Computed values

| crystal | symmetry | method | result |
|---|---|---|---|
| Mn₃Ni₈Sc | #156 | DFT-r2SCAN | site moments (Sc) -0.18 μB |
| Os₂U | #194 | DFT-r2SCAN | interband ε2 (3 eV) 23; interband ε2 (5 eV) 13 |
| Mg2Mn(PO4)2 | P21/c | DFT-HSE06 | theoretical least direct gap 5.20 eV |
| ClSSi | #2 | r2SCAN+rVV10 shifted to the HSE06 gap | onset of direct absorption at 1 per μm 4.35 eV; theoretical onset above band gap 0.96 eV; onset of direct absorption at 10 per μm 5.21 eV; direct absorption at 589 nm 0.00 per μm; efficiency of an ideal solar cell 0.5 μm thick by direct absorption 0.0 % |
| C10H13O11Pr | P-1 | r2SCAN+rVV10 | formation energy -0.96 eV/atom |
| Al₄Co₅Fe | #123 | DFT-r2SCAN | states at the Fermi level 0.22 per eV per atom |
| LiMo₂O₆Ta | #146 | r2SCAN+U | sizes of spin moments (with spin-orbit coupling, Mo) 1.73 μB |
| Na₂O₆PtRh₂ | #12 | DFT-r2SCAN | mean Bader charge (Na) 0.89 e; mean Bader charge (Pt) 1.51 e; mean Bader charge (Rh) 1.32 e; mean Bader charge (O) -0.99 e |
| Ir₂SrY₂ | #139 | DFT-r2SCAN | unscreened plasma energy of free electrons 2.68 eV; least unscreened plasma energy over polarisations 2.62 eV; lowest plasmon 11.86 eV; sunlight absorbed by an opaque piece 52 %; daylight through a 10 nm film 31 %; width of hyperbolic range 0.00 eV |
| Ca2MnNb2O8 | C2/c | r2SCAN+U shifted to the HSE06 gap | refractive index at 589 nm (at 31° from a) 2.10; refractive index at 589 nm (along b) 2.13; refractive index at 589 nm (at 32° from c) 2.18 |
| Gd₂Se₅U | #62 | DFT-r2SCAN | volume 25.1 Å³/atom |
| Mn₂Nb₃O₁₂V | #7 | r2SCAN+U | other spins edge below the valence band top 0.01 eV; other spins edge above the conduction band bottom 0.33 eV |